Calculated properties

PBEsol on HSE06 geometries predicts that the model's 48 P atoms bonded to four In in the InP in a stack of Al2O3 on In-terminated InP(001) (remark: atoms' shifts narrowly missed their lab check; one small model of the interface) has a site-averaged P 2p XPS binding energy shift from the mean peak position inside the InP (initial-state approximation) of -0.02 eV, a lower end of the range of initial-state P 2p binding energy shifts from the average line inside the InP of -0.47 eV and a highest initial-state P 2p core-level shift with respect to the mean in the InP interior of 0.18 eV.